Simulation summary

Formula  System  Theory  Remark  Result
unsupported (010) nanosheet comprising 5 cationic layers of antipolar Pbca-ZrO2  indexed on a 10.1 × 5.3 × 5.1 Å cell, bare  r2SCAN+rVV10  not checked against measurements  effective coordination number (ECoN) of cation layer 1, counted from the surface (average of the two surfaces) 5.2; effective coordination number (ECoN) of cation layer 2, counted from the surface (average of the two surfaces) 6.7; effective coordination number (ECoN) of cation layer 3, counted from the surface (average of the two surfaces) 6.9
freestanding (-111)-oriented monoclinic Hf0.5Zr0.5O2 (P21/c) thin film with a thickness of 3 cation layers  Hf and Zr in alternate planes, bare  r2SCAN+rVV10  not checked against measurements  effective coordination number (ECoN) of cation layer 1, counted from the surface (average of the two surfaces) 5.8; effective coordination number (ECoN) of cation layer 2, counted from the surface (average of the two surfaces) 6.8
unsupported 6-cation-layer HfO2 (001) slab cleaved from the tetragonal P42/nmc phase  indexed on a 3.6 × 3.6 × 5.2 Å cell, with 2 NH3 taken up on each face per 25 Å² cell  r2SCAN+rVV10  not checked against measurements; it may have no barrier to the lower form; only metastable  effective coordination number (ECoN) of cation layer 1, counted from the surface (average of the two surfaces) 5.6; effective coordination number (ECoN) of cation layer 2, counted from the surface (average of the two surfaces) 6.2; effective coordination number (ECoN) of cation layer 3, counted from the surface (average of the two surfaces) 6.5